Within r2SCAN meta-GGA, Cs₂HgBr₄ in P2₁/c, No. 14 is found to have a net moment of 0.00 μB/atom.
Within r2SCAN meta-GGA, spinel ZnFe2O4 in Fd-3m is found to have a net moment of 0.00 μB/atom.
Zr5Bi in Cmmm was studied in r2SCAN meta-GGA, where its net moment equals 0.06 μB/atom.
Sc₆ReO₁₂ in R-3, No. 148 was studied in r2SCAN meta-GGA (remark: the magnetic order is undecided), where its net moment equals 0.00 μB/atom.
Within r2SCAN meta-GGA, Cu₂PS₄ in I-4, No. 82 is found to have a net moment of 0.12 μB/atom.
Cu₂MgSnS₄ in P-42m, No. 111 was studied in r2SCAN meta-GGA, where its net moment equals 0.00 μB/atom.
Within r2SCAN meta-GGA, Ni6Al2B in Fm-3m is found to have a net moment of 0.00 μB/atom.
Within HSE06+D3, IrTe6I3 in R-3c is found to have a net moment of 0.00 μB/atom.